Simulation summary

* Ca single atom + V_S(top) in free-standing 1T-SnS$_2$ monolayer: RPBE on r2SCAN+rVV10 geometries (remark: the same calculation in r2SCAN+rVV10 missed its lab check) transition-state energy relative to the isolated atom, for passage through the sheet -2.87 eV, transition-state energy of through-layer migration, adatom on the pristine layer as reference 0.42 eV
* one Br atom on free-standing graphene with a single C vacancy whose 3 rim atoms are replaced by N: rev-vdW-DF2 on r2SCAN+rVV10 geometries (remark: r2SCAN+rVV10 missed the one such barrier measured; bonds of the sheet break open; partly strain, at r2SCAN+rVV10's lattice constant) energy of the penetration transition state with respect to the isolated atom 4.91 eV, E$_{TS}$ for penetration relative to ½ Br$_2$ 6.14 eV, relative energy of the penetration transition state, pristine-sheet adatom reference 5.77 eV
* one Se atom on suspended 1H-MoS$_2$ monolayer with a closest-spaced top–bottom pair of S vacancies: HSE06-D3(BJ) on r2SCAN+rVV10 geometries (remark: r2SCAN+rVV10 missed the one such barrier measured; bonds of the sheet break open; partly strain, at r2SCAN+rVV10's lattice constant) energy of the penetration transition state with respect to the isolated atom -2.43 eV, relative energy of the penetration transition state, pristine-sheet adatom reference -0.83 eV
* one Fe atom on free-standing monolayer graphene with a pore from four removed atoms (one C and its three nearest neighbours) edged by 6 atoms each bearing one H: HSE06+rVV10 on r2SCAN+rVV10 geometries (remark: the same calculation in r2SCAN+rVV10 missed its lab check) transition-state energy relative to the isolated atom, for passage through the sheet -0.49 eV, transition-state energy of through-layer migration, adatom on the pristine layer as reference -0.36 eV
* one Se atom on suspended monolayer h-BN with a tetravacancy from removing one N and its three nearest neighbours, its 6 edge atoms each passivated by one H: r2SCAN+rVV10 (remark: r2SCAN+rVV10 missed the one such barrier measured) energy of the penetration transition state with respect to the isolated atom 0.90 eV, relative energy of the penetration transition state, pristine-sheet adatom reference 1.35 eV
* single Sc atom on suspended single-layer InSe with one V_Se in the top face: r2SCAN+rVV10 (remark: this method missed its lab check) transition-state energy relative to the isolated atom, for passage through the sheet -2.91 eV, transition-state energy for passing through the sheet, relative to bulk Sc 1.29 eV, transition-state energy of through-layer migration, adatom on the pristine layer as reference 0.27 eV
* Hf adatom on a free-standing h-BN monolayer with a 21.8° 5-7 grain boundary with N-N bonds: r2SCAN+rVV10 (remark: this method missed its lab check; the highest hop lies on one face, not in the crossing) transition-state energy relative to the isolated atom, for passage through the sheet -0.51 eV, transition-state energy for passing through the sheet, relative to bulk Hf 6.17 eV, transition-state energy of through-layer migration, adatom on the pristine layer as reference 0.35 eV